At the PBE+D3 level, a sheet of SnSSe (Cm) (2 layers) shows a hole conductivity effective mass (directional harmonic mean) of 0.366 mₑ.
At the r2SCAN+D3(BJ) level, an atomically thin sheet of triclinic Cd3Br4Cl2 (P-1, triclinic) (number of layers: 2) (remark: doubtful) shows a hole conductivity effective mass (directional harmonic mean) of 1.633 mₑ.
At the r2SCAN meta-GGA level, monoclinic InScGe2O7 (C2, monoclinic) shows a hole conductivity effective mass (directional harmonic mean) of 1.597 mₑ.
According to DFT-LDA, triclinic AlScGa2In2N6 (P1, triclinic) has a hole conductivity effective mass (directional harmonic mean) of 2.075 mₑ and a mixing enthalpy with respect to P21 InGaAlN3 and P21 InGaScN3 of 12.63 meV per atom.
According to r2SCAN meta-GGA, tetragonal GaInTl2Se4 (I-42m, tetragonal) has a hole conductivity effective mass (directional harmonic mean) of 0.630 mₑ.
According to DFT-LDA, a sheet of ScBiSb2Te6 (Cm) (1 layer) has a hole conductivity effective mass (directional harmonic mean) of 0.861 mₑ.
According to GGA-PBEsol, monoclinic Hf2GeSi3N8 (Cm, monoclinic) has a hole conductivity effective mass (directional harmonic mean) of 0.933 mₑ.
At the GGA-PBEsol level, monoclinic HfAg2BaO4 (C2/m, monoclinic) (remark: doubtful) shows a hole conductivity effective mass (directional harmonic mean) of 1.330 mₑ.
According to GGA-PBE, rhombohedral AlScY2N4 (R3m, rhombohedral) (remark: doubtful: the gap is so narrow that the bands may be inverted) has a hole conductivity effective mass (directional harmonic mean) of 0.410 mₑ.
At the PBE+D3(BJ) level, NaBiSSe (Pmn21) (remark: doubtful) shows a hole conductivity effective mass (directional harmonic mean) of 0.617 mₑ.
At the r2SCAN+rVV10 level, InGaS2 (R3m) shows a hole conductivity effective mass (directional harmonic mean) of 0.348 mₑ.
At the GGA-PBEsol level, tetragonal TlCsClBr (P4mm, tetragonal) shows a hole conductivity effective mass (directional harmonic mean) of 0.594 mₑ.
At the AM05 level, cubic Cs4I3Br (Im-3m, cubic) shows a hole conductivity effective mass (directional harmonic mean) of 0.931 mₑ, a VRH shear modulus G of 7.39 GPa, a Young's modulus (Voigt–Reuss–Hill average) of 18.36 GPa, a highest Γ-point phonon frequency of the simulation cell of 68.14 cm⁻¹, a mixing enthalpy with respect to Pm-3m CsBr and Pm-3m CsI of 10.64 meV per atom and a Poisson's ratio from the Hill-averaged bulk and shear moduli of 0.242.
At the mBJ level, MgGeO3 (C2/m) (remark: doubtful) shows a hole conductivity effective mass (directional harmonic mean) of 4.133 mₑ.
At the r2SCAN meta-GGA level, monoclinic RbBSe3 (P21/c, monoclinic) shows a hole conductivity effective mass (directional harmonic mean) of 1.200 mₑ.
At the PBE+D3(BJ) level, trigonal GaAlTeSe (P3m1, trigonal) shows a hole conductivity effective mass (directional harmonic mean) of 0.225 mₑ, a VRH shear modulus G of 17.52 GPa, a Young's modulus (Voigt–Reuss–Hill average) of 43.69 GPa, a highest Γ-point phonon frequency of the simulation cell of 403.9 cm⁻¹ and a mixing enthalpy with respect to P-6m2 Ga2TeSe and P-6m2 Al2TeSe of -8.642 meV per atom.
At the r2SCAN meta-GGA level, monoclinic NbScO4 (C2/c, monoclinic) (remark: doubtful) shows a hole conductivity effective mass (directional harmonic mean) of 2.529 mₑ.
At the PBE+D3(BJ) level, an atomically thin sheet of rhombohedral Bi2Te3 (R-3m, rhombohedral) (number of layers: 2) shows a hole conductivity effective mass (directional harmonic mean) of 0.276 mₑ.
According to mBJ, cubic ZnMg3Se4 (P-43m, cubic) has a hole conductivity effective mass (directional harmonic mean) of 0.635 mₑ.
At the GGA-PBEsol level, orthorhombic SnGeSi2O8 (Immm, orthorhombic) shows a hole conductivity effective mass (directional harmonic mean) of 1.310 mₑ, a VRH shear modulus G of 140.4 GPa, a Young's modulus (Voigt–Reuss–Hill average) of 354.4 GPa, a highest Γ-point phonon frequency of the simulation cell of 878.0 cm⁻¹ and a mixing enthalpy with respect to Cmmm GeSiO4 and Cmmm SnSiO4 of 22.41 meV per atom.
At the PBE+D3(BJ) level, an atomically thin sheet of monoclinic ReMoNbS6 (Cm, monoclinic) (number of layers: 2) shows a hole conductivity effective mass (directional harmonic mean) of 1.229 mₑ.
According to PBEsol+D3, cubic Na4KCs3Se4 (P-43m, cubic) has a hole conductivity effective mass (directional harmonic mean) of 1.681 mₑ and a highest Γ-point phonon frequency of the simulation cell of 158.1 cm⁻¹.
According to DFT-LDA, a sheet of In2SeS (R3m) (2 layers) (remark: doubtful) has a hole conductivity effective mass (directional harmonic mean) of 2.243 mₑ.
According to DFT-LDA, monoclinic Al2Mg3Si3N8 (Pm, monoclinic) (remark: doubtful) has a hole conductivity effective mass (directional harmonic mean) of 1.343 mₑ.